Calculated properties

the aqueous conversion of [WO(C3H4O3)(OH)2(H2O)] (distorted octahedral, singlet, ligand bound by 1 alcohol O and 1 carboxyl O) to [WO2(C3H5O3)(OH)(H2O)] (octahedral, singlet, ligand bound by 1 alcohol OH and 1 carboxyl O, protonated at coordinated alcohol O) (balanced by liquid water; ligand, in any protonation state: L-lactate) was studied in ωB97M-V/SMD//B3LYP-D4 with no outer waters (remark: not checked against measurements), where its standard Gibbs energy change at 25 °C equals 10.9 kJ/mol.
the aqueous conversion of [Hg(SO4)(H2O)5] (octahedral, singlet, ligand bound by 1 sulfuryl O) to [Hg(SO4)(H2O)3] (seesaw, singlet, ligand bound by 1 sulfuryl O) (balanced by liquid water; ligand, in any protonation state: sulfate) was studied in PBE0-D3(BJ)/SMD//B3LYP-D4 with no outer waters (remark: not checked against measurements), where its standard Gibbs energy change at 25 °C equals 4.0 kJ/mol.
the aqueous conversion of [Ga(H2PO4)(OH)(H2O)4]⁺ (octahedral, singlet, ligand bound by 1 phosphoryl O, protonated at phosphoryl O ×2) to [Ga(HPO4)(H2O)4]⁺ (octahedral, singlet, ligand bound by 2 phosphoryl O, protonated at phosphoryl O) (balanced by liquid water; ligand, in any protonation state: phosphate) was studied in PBE0-D3(BJ)/SMD//B3LYP-D4 with no outer waters (remark: not checked against measurements), where its standard Gibbs energy change at 25 °C equals 21.1 kJ/mol.
the aqueous conversion of [Si(C3H2O4)(OH)4]²⁻ (trigonal bipyramidal, singlet, ligand bound by 1 carboxyl O) to [SiO(C3H2O4)(OH)2]²⁻ (tetrahedral, singlet, ligand bound by 1 carboxyl O) (balanced by liquid water; ligand, in any protonation state: malonate) was studied in LC-ωPBE-D3(BJ)/SMD//B3LYP-D4 with no outer waters (remark: not checked against measurements), where its standard Gibbs energy change at 25 °C equals 23.0 kJ/mol.